the third transition state in the aqueous cleavage of the Si-N bond of Si(OH)3-N(SiH3)2 (a cluster model of silicon nitride) by water (3 further explicit waters, in pure water, associative path; at this point: Si-N breaks) was studied in B3LYP-D4/C-PCM, where its distance between the central Si and the leaving N equals 2.339 Å and its unsigned wavenumber of the imaginary mode equals 165 1/cm.
the transition state of the gas-phase reaction Si(CH3)2(N(CH3)2)2 + SiH(NH2)3 → SiH(CH3)2(N(CH3)2) + Si(NH2)3(N(CH3)2) (singlet path; second reactant: a molecular model of a hydride on nitride; surface modeled: silicon nitride) was studied in ωB97X-D3(BJ), where its breaking silicon–nitrogen bond distance equals 2.14 Å, its Si-N Mayer bond order (breaking bond) equals 0.47, its breaking silicon–hydrogen bond distance equals 1.97 Å, its Si-H Mayer bond order (breaking bond) equals 0.17, its bond-forming Si···H distance equals 1.55 Å and its Mayer bond index for the forming Si-H bond equals 0.68.
the first intermediate formed when aqueous H2SO4 cleaves the Si-N bond of the silicon nitride model cluster Si(NH2)2(OH)-NHSiH3 (3 further explicit waters, etchant at 1 mol/L, its parts already together, associative path; at this point: adduct) was studied in B3LYP-D4/C-PCM, where its distance between the central Si and the leaving N equals 1.709 Å.
the sixth transition state in the aqueous cleavage of the Si-N bond of Si(NH2)2F-NH2 (a cluster model of silicon nitride) by acid hydrolysis with H3O⁺ (3 further explicit waters, etchant at 1 mol/L, associative path; at this point: Si-N breaks) was studied in B3LYP-D4/C-PCM, where its distance between the central Si and the leaving N equals 2.837 Å and its unsigned wavenumber of the imaginary mode equals 150 1/cm.
the sixth transition state in the aqueous cleavage of the Si-N bond of Si(NH2)3-N(SiH3)2 (a cluster model of silicon nitride) by water (helped by H3PO4) (3 further explicit waters, etchant at 1 mol/L, associative path; at this point: Si-N breaks) was studied in B3LYP-D4/C-PCM, where its distance between the central Si and the leaving N equals 2.698 Å and its unsigned wavenumber of the imaginary mode equals 67 1/cm.
the fourth transition state in the aqueous cleavage of the Si-N bond of SiF3-NHSiH3 (a cluster model of silicon nitride) by OH⁻ (3 further explicit waters, etchant at 1 mol/L, associative path; at this point: Si-N breaks) was studied in B3LYP-D4/C-PCM, where its distance between the central Si and the leaving N equals 2.317 Å and its unsigned wavenumber of the imaginary mode equals 173 1/cm.
the first transition state in the aqueous cleavage of the Si-N bond of Si(OPO(OH)2)(OH)2-NHSiH3 (a cluster model of nitride in phosphoric acid) by HF with H3O⁺ (3 further explicit waters, etchant at 1 mol/L, its parts already together, associative path; at this point: Si-F forms and H transfer) was studied in B3LYP-D4/C-PCM, where its distance between the central Si and the leaving N equals 1.842 Å, its unsigned wavenumber of the imaginary mode equals 178 1/cm, its d(Si–F) of the forming bond equals 2.383 Å and its entering group–reaction centre–leaving group angle equals 175 deg.
TS3 for Si–N cleavage in Si(NHSiH3)2F-NHSiH3 (Si3N4 cluster model) by H3PO4 in water (3 further explicit waters, etchant at 1 mol/L, associative path; at this point: Si-N breaks) was studied in B3LYP-D4/C-PCM, where its distance between the central Si and the leaving N equals 3.254 Å and its unsigned wavenumber of the imaginary mode equals 40 1/cm.
Within B3LYP-D4/C-PCM, the second intermediate in the aqueous cleavage of the Si-N bond of SiF3-NHSiH3 (a cluster model of silicon nitride) by F⁻ with NH4⁺ (3 further explicit waters, etchant at 1 mol/L, its parts already together, associative path; at this point: adduct) is found to have a distance between the central Si and the leaving N of 1.819 Å, an interatomic distance between Si and O in the new bond of 1.968 Å and an angle θ between the newly formed bond and the bond to the leaving group (LG) of 89 deg.
the first transition state in the aqueous cleavage of the Si-N bond of Si(OH)3-N(SiH3)2 (a cluster model of silicon nitride) by water (helped by NH4⁺) (3 further explicit waters, etchant at 1 mol/L, associative path; at this point: Si-O forms and H transfer) was studied in B3LYP-D4/C-PCM, where its distance between the central Si and the leaving N equals 1.970 Å, its unsigned wavenumber of the imaginary mode equals 742 1/cm, its d(Si–O) of the forming bond equals 2.014 Å and its entering group–reaction centre–leaving group angle equals 176 deg.
Within B3LYP-D4/C-PCM, the second transition state for Si–N bond breaking in aqueous silicon nitride etching by H2O with the aid of H2SO4 (cluster model SiF3-NHSiH3) (3 further explicit waters, etchant at 1 mol/L, its parts already together, associative path; at this point: H transfer) is found to have a distance between the central Si and the leaving N of 1.780 Å and an unsigned wavenumber of the imaginary mode of 912 1/cm.
the third intermediate in the aqueous cleavage of the Si-N bond of SiCl(OH)2-NHSiH3 (a cluster model of nitride with leftover Cl) by water (3 further explicit waters, in pure water, associative path; at this point: adduct) was studied in B3LYP-D4/C-PCM, where its distance between the central Si and the leaving N equals 1.896 Å.
the first transition state in the aqueous cleavage of the Si-N bond of Si(NH2)3-NH2 (a cluster model of silicon nitride) by HO2⁻ (keeping its O-O bond) (3 further explicit waters, etchant at 1 mol/L, associative path; at this point: Si-O forms) was studied in B3LYP-D4/C-PCM, where its distance between the central Si and the leaving N equals 1.723 Å, its unsigned wavenumber of the imaginary mode equals 148 1/cm, its d(Si–O) of the forming bond equals 2.448 Å and its entering group–reaction centre–leaving group angle equals 78 deg.
A pair of substitutional silicon (replacing aluminum) and interstitial nitrogen atoms in cubic aluminum in Fm-3m, cubic (supercell size: 108 sites) was studied in DFT (r2SCAN), where its Si–N separation in the most stable configuration found equals 3.34 Å.
Within B3LYP-D4/C-PCM, the sixth intermediate in the aqueous cleavage of the Si-N bond of Si(NH2)2F-NHSiH3 (a cluster model of silicon nitride) by NH2OH (by its O) (3 further explicit waters, etchant at 1 mol/L, associative path; at this point: adduct) is found to have a distance between the central Si and the leaving N of 2.009 Å.
the second intermediate in the aqueous cleavage of the Si-N bond of Si(NH2)3-NHSiH3 (a cluster model of silicon nitride) by H2SO4 (3 further explicit waters, etchant at 1 mol/L, its parts already together, associative path; at this point: adduct) was studied in B3LYP-D4/C-PCM, where its distance between the central Si and the leaving N equals 1.728 Å, its interatomic distance between Si and O in the new bond equals 1.652 Å and its angle θ between the newly formed bond and the bond to the leaving group (LG) equals 121 deg.
the first transition state in the aqueous cleavage of the Si-N bond of SiCl(OH)2-NHSiH3 (a cluster model of nitride with leftover Cl) by water (3 further explicit waters, in pure water, associative path; at this point: Si-O forms) was studied in B3LYP-D4/C-PCM, where its distance between the central Si and the leaving N equals 1.704 Å, its unsigned wavenumber of the imaginary mode equals 141 1/cm, its d(Si–O) of the forming bond equals 2.338 Å and its entering group–reaction centre–leaving group angle equals 80 deg.
the second intermediate in the aqueous cleavage of the Si-N bond of Si(NH2)3-NHCH3 (a cluster model of SiCN) by water (helped by H3PO4) (3 further explicit waters, etchant at 1 mol/L, associative path; at this point: adduct) was studied in B3LYP-D4/C-PCM, where its distance between the central Si and the leaving N equals 1.990 Å, its interatomic distance between Si and O in the new bond equals 1.656 Å and its angle θ between the newly formed bond and the bond to the leaving group (LG) equals 93 deg.
the fifth intermediate in the aqueous cleavage of the Si-N bond of Si(NH2)3-NHSi(CH3)3 (a cluster model of SiCN) by acid hydrolysis with H3O⁺ (3 further explicit waters, etchant at 1 mol/L, associative path; at this point: adduct) was studied in B3LYP-D4/C-PCM, where its distance between the central Si and the leaving N equals 1.974 Å, its interatomic distance between Si and O in the new bond equals 1.666 Å and its angle θ between the newly formed bond and the bond to the leaving group (LG) equals 89 deg.
the second transition state in the aqueous cleavage of the Si-N bond of Si(OH)2-NH in the ring Si(OH)2NH(SiH2NH)3 (a cluster model of silicon nitride) by acid hydrolysis with H3O⁺ (3 further explicit waters, etchant at 1 mol/L, associative path; at this point: H transfer) was studied in B3LYP-D4/C-PCM, where its distance between the central Si and the leaving N equals 1.992 Å and its unsigned wavenumber of the imaginary mode equals 471 1/cm.
Within B3LYP-D4/C-PCM, the fifth transition state in the aqueous cleavage of the Si-N bond of Si(NH2)3-N(SiH3)2 (a cluster model of silicon nitride) by water (helped by NH3) (3 further explicit waters, etchant at 1 mol/L, associative path; at this point: Si-N breaks) is found to have a distance between the central Si and the leaving N of 2.344 Å and an unsigned wavenumber of the imaginary mode of 136 1/cm.
Within B3LYP-D4/C-PCM, the 2nd Si-N hydrolysis intermediate (Si nitride model cluster: Si(NH2)2F-NHSiH3, assisting species: H2SO4, solvent: water) (3 further explicit waters, etchant at 1 mol/L, its parts already together, associative path; at this point: adduct) is found to have a distance between the central Si and the leaving N of 1.697 Å, an interatomic distance between Si and O in the new bond of 1.784 Å and an angle θ between the newly formed bond and the bond to the leaving group (LG) of 96 deg.
the second activated complex formed as HF breaks the Si–N bond of Si(OH)2F–NHSiH3 (a cluster mimicking silicon nitride) in aqueous medium (3 further explicit waters, etchant at 1 mol/L, associative path; at this point: H transfer) was studied in B3LYP-D4/C-PCM, where its distance between the central Si and the leaving N equals 1.801 Å and its unsigned wavenumber of the imaginary mode equals 791 1/cm.
Within B3LYP-D4/C-PCM, the intermediate in the aqueous cleavage of the Si-N bond of Si(OH)3-NHCH3 (a cluster model of SiCN) by HF (3 further explicit waters, etchant at 1 mol/L, associative path; at this point: adduct) is found to have a distance between the central Si and the leaving N of 1.949 Å, an interatomic distance between Si and F in the new bond of 1.711 Å and an angle θ between the newly formed bond and the bond to the leaving group (LG) of 179 deg.
Within ωB97X-D3(BJ), the gas-phase reaction Si(CH3)3(NHSi(CH3)3) + SiH(OSiH3)3 → Si(CH3)3(Si(OSiH3)3) + Si(CH3)3(NH2) (second reactant: a molecular model of a hydride; surface modeled: silica) is found to have a length of the reacting Si–N bond in the first reactant of 1.73 Å, a Mayer bond order in reactant 1 of the Si–N bond involved in the reaction of 1.08, a q(Si) at the reaction center of reactant 1 (Hirshfeld) of 0.42 e, a H–Si bond length (reacting bond, second reactant) of 1.47 Å and a BO_Mayer(H–Si) of the reacting bond in reactant 2 of 0.97.
Within B3LYP-D4/C-PCM, the transition state in the aqueous cleavage of the Si-N bond of Si(NH2)-NH at a corner of the cage Si4(NH)6, whose other corners bear H (a cluster model of silicon nitride) by HF (3 further explicit waters, etchant at 1 mol/L, direct path with no adduct; at this point: Si-F forms and Si-N breaks) is found to have a distance between the central Si and the leaving N of 1.902 Å, an unsigned wavenumber of the imaginary mode of 77 1/cm, a d(Si–F) of the forming bond of 2.623 Å and an entering group–reaction centre–leaving group angle of 174 deg.
the first transition state in the aqueous cleavage of the Si-N bond of Si(OSiH3)(NH2)2-NHSiH3 (a cluster model of silicon oxynitride) by HF (3 further explicit waters, etchant at 1 mol/L, associative path; at this point: Si-F forms) was studied in B3LYP-D4/C-PCM, where its distance between the central Si and the leaving N equals 1.698 Å, its unsigned wavenumber of the imaginary mode equals 78 1/cm, its d(Si–F) of the forming bond equals 2.605 Å and its entering group–reaction centre–leaving group angle equals 78 deg.
the third intermediate in the aqueous cleavage of the Si-N bond of Si(CH3)(NH2)2-NHSiH3 (a cluster model of SiCN) by H3PO4 (3 further explicit waters, etchant at 1 mol/L, associative path; at this point: adduct) was studied in B3LYP-D4/C-PCM, where its distance between the central Si and the leaving N equals 1.993 Å, its interatomic distance between Si and O in the new bond equals 1.642 Å and its angle θ between the newly formed bond and the bond to the leaving group (LG) equals 85 deg.
Within B3LYP-D4/C-PCM, the intermediate in the aqueous cleavage of the Si-N bond of SiF3-N(SiH3)2 (a cluster model of silicon nitride) by OH⁻ with N(CH3)4⁺ (3 further explicit waters, etchant at 1 mol/L, its parts already together, associative path; at this point: adduct) is found to have a distance between the central Si and the leaving N of 1.753 Å, an interatomic distance between Si and O in the new bond of 1.664 Å and an angle θ between the newly formed bond and the bond to the leaving group (LG) of 125 deg.
Within B3LYP-D4/C-PCM, the first intermediate in the aqueous cleavage of the Si-N bond of SiF3-NHSi(OH)3 (a cluster model of silicon nitride) by HF with H3O⁺ (3 further explicit waters, etchant at 1 mol/L, its parts already together, associative path; at this point: adduct) is found to have a distance between the central Si and the leaving N of 1.719 Å.
the fifth intermediate in the aqueous cleavage of the Si-N bond of Si(NH2)2F-NHSiH3 (a cluster model of silicon nitride) by HF (3 further explicit waters, etchant at 1 mol/L, associative path; at this point: adduct) was studied in B3LYP-D4/C-PCM, where its distance between the central Si and the leaving N equals 1.982 Å, its interatomic distance between Si and O in the new bond equals 1.748 Å and its angle θ between the newly formed bond and the bond to the leaving group (LG) equals 92 deg.
the second transition state in the aqueous cleavage of the Si-N bond of Si(NHSiH3)2(OH)-NHSiH3 (a cluster model of silicon nitride) by F⁻ (3 further explicit waters, etchant at 1 mol/L, associative path; at this point: H transfer) was studied in B3LYP-D4/C-PCM, where its distance between the central Si and the leaving N equals 1.920 Å and its unsigned wavenumber of the imaginary mode equals 946 1/cm.